DFT results

Within r2SCAN, Mo₉Se₁₁ (space group P6₃/m, no. 176) is found to have an unscreened Drude plasma frequency ħω_p of 0.71 eV, a lowest principal unscreened plasma frequency of 0.54 eV, a lowest plasmon energy of 21.64 eV, an opaque-surface solar absorptance α_sol of 63 %, a luminous transmittance T_lum for a 10 nm thin film of 39 % and a spectral width of the indefinite-permittivity range of 0.00 eV. Sn₄Au₃AgSr₂ (space group P4̄m2, no. 115) was studied in r2SCAN, where its unscreened Drude plasma frequency ħω_p equals 5.16 eV, its lowest principal unscreened plasma frequency equals 4.66 eV, its lowest plasmon energy equals 11.85 eV, its plasmonic figure of merit −ε′/ε″ at 633 nm equals 0.37, its opaque-surface solar absorptance α_sol equals 38 % and its luminous transmittance T_lum for a 10 nm thin film equals 38 %.